{"compound": "CeIrAl₄Sn₂", "space_group": "P4/mmm", "method": "HSE12s", "remark": "doubtful: the average over energy may be far from the value at the Fermi level itself, and can even change the other way", "density of electronic states g(E) within roughly 0.2 eV on either side of the Fermi level [states/eV per atom]": 0.335}
{"compound": "ZrNbI₆", "space_group": "P3̄1m", "method": "rev-vdW-DF2", "remark": "doubtful: a missing or small moment may come from starting with too little spin, or none", "computed bandgap [eV]": 0.00}
{"compound": "BaCuZn₂", "space_group": "Cmcm", "system": "+1.5% uniaxial strain along [100], other dimensions held", "method": "DFT-PBEsol", "density of electronic states g(E) within roughly 0.2 eV on either side of the Fermi level [states/eV per atom]": 0.513, "elastic strain energy [meV/atom]": 1.321, "tension-positive uniaxial stress [GPa]": 1.228}
{"compound": "Sn₃Hg₃S₂Te₄", "space_group": "Pm", "method": "DFT-PBEsol", "first-shell ⟨d⟩ at the Hg site [Å]": 2.984}
{"compound": "K₅BiO₅", "space_group": "C2/m", "method": "AM05", "remark": "doubtful", "mh* (harmonic average over directions) [m0]": 6.189}
{"compound": "NaScW₂O₈", "space_group": "P3̄m1", "method": "MS0", "heat of formation [eV atom⁻¹]": -2.55}
{"compound": "FeIr4In3", "space_group": "P4/mmm", "system": "+1.2% biaxial strain in the (001) plane", "method": "DFT-PBEsol", "magnetic moment per atom [Bohr magnetons per atom]": 0.53}
{"compound": "GaSe", "space_group": "Fm-3m", "expt.": "GaSe (phase not stated): formation enthalpy = -38 kcal/mol, or -0.824 eV/atom (298 K)", "method": "hybrid DFT (HSE06)", "heat of formation [eV atom⁻¹]": -0.38}
{"compound": "VSnS₃Se", "space_group": "Ima2", "system": "+1% biaxial strain in the (001) plane", "method": "PET-OMat-S (machine-learned potential)", "volume [A^3/atom]": 23.5}
{"compound": "beta-molybdenum monoboride", "space_group": "Cmcm", "system": "-1.6% uniaxial strain along [010]", "method": "DFT (r2SCAN)", "elastic strain energy [meV/atom]": 3.653, "tension-positive uniaxial stress [GPa]": -7.215}
{"compound": "SmCuGe", "space_group": "P4/nmm", "method": "PET-OMat-S (machine-learned potential)", "remark": "not the ground state", "heat of formation [eV atom⁻¹]": -0.64}
{"compound": "SrMg₄Ge₃", "space_group": "P4/mmm", "method": "hybrid DFT (HSE06)", "density of electronic states g(E) within roughly 0.2 eV on either side of the Fermi level [states/eV per atom]": 0.095, "Hill-averaged shear modulus GH [GPa]": 41.26, "VRH Young's modulus [GPa]": 98.02, "C11 [GPa]": 113.4, "C12 [GPa]": 16.75, "C13 [GPa]": 25.27}
{"compound": "W₂Pt₂S₆TeSe", "space_group": "Cm", "method": "DFT-PBEsol", "crystallographic density Dx [g/cm^3]": 8.207, "mean nearest-neighbour distance [Å]": 2.408, "cell parameter a [Å]": 11.12, "lattice parameter b [Å]": 6.940, "lattice parameter c [Å]": 8.148, "lattice angle β of the conventional cell [degrees]": 131.9}
{"compound": "Nb₃Mo₃PbGe", "space_group": "R3", "method": "PET-OMAD-S (machine-learned potential)", "lowest zone-center optical phonon frequency (negative if imaginary) [cm⁻¹]": 101.8}
{"compound": "KS", "space_group": "P63/mmc", "system": "started as wurtzite", "expt.": "KS (P-62m): density = 1.973 g/cm³", "method": "DFT (r2SCAN)", "crystallographic density Dx [g/cm^3]": 1.443, "mean nearest-neighbour distance [Å]": 3.147, "cell parameter a [Å]": 5.482, "lattice parameter c [Å]": 6.294, "minimum distance from K to any other atom [Å]": 3.147}
{"compound": "Ga₂BPAs₂", "space_group": "Imm2", "system": "+2% biaxial strain in the (001) plane", "method": "SOGGA11-X", "computed direct band gap [eV]": 3.136}
{"compound": "Mg₅Y", "space_group": "P4/mmm", "method": "PET-MAD-S 1.6 (machine-learned potential)", "heat of formation [eV atom⁻¹]": -0.05}
{"compound": "ZrScZn4", "space_group": "P63mc", "system": "on the lattice of ScAgZn4", "method": "hybrid DFT (HSE06)", "computed bandgap [eV]": 0.00}
{"compound": "Nb₃Ru₄Al", "space_group": "R3̄m", "method": "PET-MAD-S 1.6 (machine-learned potential)", "Hill-averaged shear modulus GH [GPa]": 74.59, "VRH Young's modulus [GPa]": 198.2, "C11 [GPa]": 283.0, "C12 [GPa]": 136.8, "C13 [GPa]": 148.4, "C33 [GPa]": 305.6}
{"compound": "MgGa₂Te₄", "space_group": "I422", "method": "hybrid DFT (HSE06)", "computed direct band gap [eV]": 0.215}
{"compound": "CaPb₂Te₃", "space_group": "I4/mmm", "method": "SevenNet-l3i5 (machine-learned potential)", "incompressibility [GPa]": 34}
{"compound": "Mn₂FePtNi₂", "space_group": "P4mm", "method": "MACE-MPA-0 (machine-learned potential)", "heat of formation [eV atom⁻¹]": -0.10}
{"compound": "Na₂Hg₂CaBi₂", "space_group": "R3̄m", "method": "r2SCAN+SOC", "heat of formation [eV atom⁻¹]": -0.42}
{"compound": "Cd2Hg2SSe3", "space_group": "R3m", "method": "hybrid DFT (HSE06)", "computed bandgap [eV]": 0.49}